DFT results

At the r2SCAN+rVV10 level, rock salt SbY shows an interband ε2 at 0.5 eV of 2.3, an interband ε2 at 0.75 eV of 0.47, an interband ε2 at 1 eV of 7.7, an interband ε2 at 1.25 eV of 16, an interband ε2 at 1.5 eV of 13 and an interband ε2 at 2 eV of 12.